formula & method & remark & result & experimental value \\
\hline
Fddd TiGe2(010) on Fm-3m SrS(100) & r2SCAN+rVV10 with HSE06 band edges & this method failed a lab check: a barrier's change between two metals on one substrate & n-SBH 0.885 eV; p-SBH 2.53 eV & - \\
trigonal PtSe$_{2}$(0001) contact on cubic Sc$_{2}$O$_{3}$(110) & r2SCAN+rVV10 with HSE06 band edges & this method failed a lab check: a barrier's change between two metals on one substrate & n-SBH 3.62 eV; p-SBH 2.07 eV & - \\
P-3m1 Ti2O(01-11) on Pmc21 AlGaN2(010) [wurtzite (10-10)] & r2SCAN+rVV10 with HSE06 band edges & this method failed a lab check: a barrier's change between two metals on one substrate & n-SBH 1.62 eV; p-SBH 2.77 eV & - \\
Ti$_{5}$Si$_{3}$/Cd$_{2}$SeTe(001) stack & r2SCAN with HSE06 band edges & this method failed a lab check: a barrier's change between two contacts on one III–V crystal; this method failed a lab check: a barrier's change between two nitrides or other such compounds on Si or Ge & n-SBH -0.145 eV; p-SBH 1.24 eV & - \\
Ti/BeTe(001) stack & r2SCAN with HSE06 band edges & this method failed a lab check: a barrier's change between two contacts on one III–V crystal; this method failed a lab check: a barrier's change between two nitrides or other such compounds on Si or Ge & n-SBH 1.61 eV; p-SBH 0.797 eV & - \\
ML GaS/NbS$_{2}$ interface & r2SCAN+rVV10 with HSE06 band edges & this method failed a lab check: a barrier's change between two contacts, against spectra & n-SBH 2.42 eV; p-SBH 0.858 eV & - \\
cubic Pt(111) contact on cubic CdO(100) & r2SCAN+rVV10 with HSE06 band edges & this method failed a lab check: a barrier's change between two metals on one substrate & n-SBH -0.627 eV; p-SBH 1.50 eV & - \\
rhombohedral HgIn(10-14) contact on tetragonal CuGaTe$_{2}$(103) & r2SCAN+rVV10 with HSE06 band edges & this method failed a lab check: a barrier's change between two metals on one substrate & n-SBH 0.843 eV; p-SBH 0.357 eV & - \\
hexagonal WN(0001) contact on cubic BaTe(100) & r2SCAN+rVV10 with HSE06 band edges & this method failed a lab check: a barrier's change between two metals on one substrate & n-SBH 0.0770 eV; p-SBH 1.97 eV & - \\
tetragonal V$_{3}$B$_{2}$(100) contact on tetragonal GeO$_{2}$(100), coincidence cell 2 & r2SCAN+rVV10 with HSE06 band edges & this method failed a lab check: a barrier's change between two metals on one substrate & n-SBH 0.480 eV; p-SBH 3.27 eV & - \\
interface between Zr(0001) and MgF$_{2}$(110) & r2SCAN+rVV10 with HSE06 band edges & - & n-SBH 2.34 eV & - \\
hexagonal ScB$_{2}$(10-11) contact on cubic CaS(100) & r2SCAN+rVV10 with HSE06 band edges & this method failed a lab check: a barrier's change between two metals on one substrate & n-SBH 0.269 eV; p-SBH 3.13 eV & - \\
C2/m Ni3Sn4(100) on P63mc GaN(10-10) & r2SCAN+rVV10 with HSE06 band edges & this method failed a lab check: a barrier's change between two metals on one substrate & n-SBH 1.46 eV; p-SBH 1.73 eV & - \\
monolayer MoTe2 on Al(100) & r2SCAN+rVV10 with HSE06 band edges & this method failed a lab check: a barrier's change between two contacts, against spectra & n-SBH 0.667 eV; p-SBH 0.709 eV & - \\
cubic Pt(100) contact on tetragonal AgAuF$_{4}$(100) & r2SCAN+rVV10 with HSE06 band edges & this method failed a lab check: a barrier's change between two metals on one substrate & n-SBH 1.15 eV; p-SBH 1.15 eV & - \\
R-3m PdCoO2(01-12) on P63mc GaN(0001)A & r2SCAN+rVV10 with HSE06 band edges & this method failed a lab check: a barrier's change between two metals on one substrate & n-SBH 1.18 eV; p-SBH 2.02 eV & - \\
monoclinic Nb$_{2}$Se(001) contact on monoclinic MgMoO$_{4}$(110) & r2SCAN+rVV10 with HSE06 band edges & this method failed a lab check: a barrier's change between two metals on one substrate & n-SBH 0.567 eV; p-SBH 4.55 eV & - \\
orthorhombic Pd$_{2}$B(101) contact on hexagonal AlN(11-20) & r2SCAN+rVV10 with HSE06 band edges & this method failed a lab check: a barrier's change between two metals on one substrate & n-SBH 3.11 eV; p-SBH 2.53 eV & - \\
Sr/Si(111) stack & r2SCAN with HSE06 band edges & - & n-SBH 0.523 eV; p-SBH 0.596 eV & - \\
tetragonal La$_{2}$BiO$_{2}$(101) contact on tetragonal GeO$_{2}$(100) & r2SCAN+rVV10 with HSE06 band edges & this method failed a lab check: a barrier's change between two metals on one substrate & n-SBH -0.129 eV; p-SBH 3.88 eV & - \\
interface between Ti(0001) and ThO$_{2}$(111) & r2SCAN+rVV10 with HSE06 band edges & - & n-SBH 1.68 eV & - \\
tetragonal In(110) contact on cubic ZnS(100) & r2SCAN+rVV10 with HSE06 band edges & this method failed a lab check: a barrier's change between two metals on one substrate & n-SBH 1.31 eV; p-SBH 2.10 eV & In on ZnS: Schottky barrier for electrons = 1.5 eV (300 K, vacuum cleaved, photoresponse) \\
Ru/BeTe(001) stack & r2SCAN with HSE06 band edges & this method failed a lab check: a barrier's change between two contacts on one III–V crystal; this method failed a lab check: a barrier's change between two nitrides or other such compounds on Si or Ge & n-SBH 2.04 eV; p-SBH 0.365 eV & - \\
P63/mmc Ru(10-11) on Cm ScAl3N4(010) [wurtzite (11-20)] & r2SCAN+rVV10 with HSE06 band edges & this method failed a lab check: a barrier's change between two metals on one substrate & n-SBH 2.47 eV; p-SBH 2.57 eV & - \\
TiSi$_{2}$/BeTe(110) stack & r2SCAN with HSE06 band edges & this method failed a lab check: a barrier's change between two contacts on one III–V crystal; this method failed a lab check: a barrier's change between two nitrides or other such compounds on Si or Ge & n-SBH 1.87 eV; p-SBH 0.536 eV & - \\
tetragonal RuO$_{2}$(100) contact on cubic BaZrO$_{3}$(100) & r2SCAN+rVV10 with HSE06 band edges & this method failed a lab check: a barrier's change between two metals on one substrate & n-SBH 2.57 eV; p-SBH 2.11 eV & - \\
cubic TaN(100) contact on tetragonal LiOH(001) & r2SCAN+rVV10 with HSE06 band edges & this method failed a lab check: a barrier's change between two metals on one substrate & n-SBH 1.12 eV; p-SBH 5.07 eV & - \\
orthorhombic Co$_{2}$Si(001) contact on SiC(110) (F-43m) & r2SCAN+rVV10 with HSE06 band edges & this method failed a lab check: a barrier's change between two metals on one substrate & n-SBH 0.790 eV; p-SBH 1.43 eV & - \\
tetragonal MnIr(112) contact on cubic CaS(100) & r2SCAN+rVV10 with HSE06 band edges & this method failed a lab check: a barrier's change between two metals on one substrate & n-SBH 0.967 eV; p-SBH 2.43 eV & - \\
I4/mmm In(110) on F-43m BeSe(110), fit 2 & r2SCAN+rVV10 with HSE06 band edges & this method failed a lab check: a barrier's change between two metals on one substrate & n-SBH 1.66 eV; p-SBH 1.68 eV & - \\
Ir$_{2}$Si/SiGe(110) stack & r2SCAN with HSE06 band edges & - & n-SBH 0.818 eV; p-SBH 0.217 eV & - \\
Cr$_{3}$Ge/SiGe(110) stack & r2SCAN with HSE06 band edges & - & n-SBH 0.690 eV; p-SBH 0.345 eV & - \\